DFT results

formula & symmetry & case & functional & remark & highest zone-center phonon [cm⁻¹] & observed \\
\hline
orthorhombic Pb$_{2}$SSe$_{2}$Zn & Cmc2$_{1}$ & - & PET-MAD-S 1.6 (machine-learned potential) & without LO-TO splitting & 280 & - \\
tetragonal CHN & - & under 0.5 GPa & r2SCAN+D3(BJ) & without LO-TO splitting & 3200 & - \\
AgAu3Sb & C2/c & - & DFT (r2SCAN) & without LO-TO splitting & 130 & - \\
rhombohedral CCr$_{2}$Sn & R3m & - & DFT (PBEsol) & without LO-TO splitting & 663 & - \\
aluminum monoselenide & - & nanosheet, strained -2% along both in-plane axes & DFT (r2SCAN) & without LO-TO splitting & 470 & - \\
KInCl3 & R3 & - & PET-MAD-S 1.6+D3(BJ) (machine-learned potential) & without LO-TO splitting & 261 & - \\
monoclinic KS$_{3}$ & C2 & - & MACE-MPA-0+D3(BJ) (machine-learned potential) & without LO-TO splitting & 466 & - \\
orthorhombic AlIn$_{3}$N$_{5}$Y & Imm2 & - & SevenNet-l3i5 (machine-learned potential) & without LO-TO splitting & 616 & - \\
orthorhombic C$_{12}$H$_{14}$Ru & P2$_{1}$2$_{1}$2$_{1}$ & under 1.5 GPa & HSE06+D3(BJ) & without LO-TO splitting & 3248 & - \\
C8H4Cl2N2 & C2/c & at 4 GPa & r2SCAN+D3(BJ) & without LO-TO splitting & 3227 & - \\
triclinic C$_{2}$H$_{2}$BClF$_{3}$N & P-1 & - & r2SCAN+D3(BJ) & without LO-TO splitting & 3153 & - \\
tetragonal Cu$_{2}$In$_{2}$NiRhZr$_{2}$ & P-4m2 & - & PET-OMat-S (machine-learned potential) & without LO-TO splitting & 201 & - \\
LiIO3 & P63 & - & DFT (PBEsol) & without LO-TO splitting & 777 & highest zone-centre phonon = 848 cm⁻¹ (single crystal, E1 polar mode, Raman) \\
tetragonal Ir$_{2}$NpSi$_{2}$ & P4/nmm & +1.5% axial strain in the [001] direction & PET-OMat-S (machine-learned potential) & not the ground state; without LO-TO splitting & 423 & - \\
orthorhombic Co$_{2}$CuPt & Pmmm & - & DFT (r2SCAN) & without LO-TO splitting & 256 & - \\
monoclinic C$_{6}$H$_{8}$N$_{2}$O$_{2}$ & P2$_{1}$/c & under 2 GPa & HSE06+D3(BJ) & without LO-TO splitting & 3219 & - \\
tetragonal Ge$_{2}$P$_{4}$SiSn & I-4 & - & PET-OMAD-S (machine-learned potential) & without LO-TO splitting & 445 & - \\
trigonal AsO$_{6}$SrTa & P312 & - & MACE-MPA-0 (machine-learned potential) & without LO-TO splitting & 732 & - \\
Mg4AlGaO7 & P63/mmc & - & SevenNet-0 (machine-learned potential) & without LO-TO splitting & 699 & - \\
Ca2AuZn2 & Immm & - & PET-OMat-S (machine-learned potential) & without LO-TO splitting & 194 & - \\
Cs2SnH5F & I4mm & - & SevenNet-0 (machine-learned potential) & without LO-TO splitting & 1429 & - \\
Hf3VO8 & P-4m2 & - & SevenNet-0 (machine-learned potential) & without LO-TO splitting & 656 & - \\
Sr2NiPdSe4 & C2/m & - & PET-OMat-S (machine-learned potential) & without LO-TO splitting & 274 & - \\
cubic MgMn$_{3}$Te$_{4}$ & P-43m & - & DFT (PBEsol) & not the ground state; without LO-TO splitting & 241 & - \\
rhombohedral AuCuSn & R-3m & - & PET-OMat-S (machine-learned potential) & without LO-TO splitting & 183 & - \\
B2 CuZr & - & +1.5% axial strain in the [111] direction & MACE-MPA-0 (machine-learned potential) & without LO-TO splitting & 134 & - \\
Ti2SnPtS8 & P3m1 & - & GFN1-xTB (tight binding) & doubtful: it relaxed to a cell whose proportions differ from the given one's by over 8%; without LO-TO splitting & 359 & - \\
TeAsCl & P3m1 & - & PET-MAD-S 1.6+D3(BJ) (machine-learned potential) & without LO-TO splitting & 232 & - \\
orthorhombic Co$_{3}$ScZr$_{2}$ & Immm & - & MACE-MPA-0 (machine-learned potential) & without LO-TO splitting & 243 & - \\
orthorhombic CuLa$_{2}$NiSi$_{4}$ & Amm2 & - & MACE-MPA-0 (machine-learned potential) & without LO-TO splitting & 338 & - \\
hexagonal xenon & P6$_{3}$/mmc & under 1.5 GPa & PET-OMat-S+D3(BJ) (machine-learned potential) & without LO-TO splitting & 56 & - \\
C8H8N2O2 & C2/c & - & HSE06+D3(BJ) & without LO-TO splitting & 3329 & - \\